Simulation summary

With PBEsol, we obtain for UFe2CSi in Cmcm a net magnetization of 0.15 Bohr magnetons per atom. With PBEsol, we obtain for V_O× (next to 2 Mo and 1 Nb) in NbMoO4 in I-4m2 (30-atom supercell, elemental reference states) a ΔEf of 5.37 eV. With HSE06, we obtain for the (11-20) surface plane of HfTi3C2N2 in R3m (6.1 Å thick layer) (remark: doubtful: it includes the strain energy of another functional's geometry) an E_surf of 3.33 J/m^2. Calculations on a neutral O interstitial in KMgAgS2 in P2/c (40-atom cell, from the pure elements) with MACE-MPA-0 (machine-learned potential) yield a ΔEf of -1.18 eV.